Cd2Zn2S3Se in Pm / PET-OMat-S (machine-learned potential) / bulk modulus 57 GPa
ordered Sn0.125Si0.875 in Cmm2 / GGA-PBEsol / bulk modulus 77 GPa
ordered Ta0.5Nb0.5Mo2 in P-3m1 / HISS / bulk modulus 270 GPa
Ba3MgO4 in Pm-3m / DFT-LDA / bulk modulus 92 GPa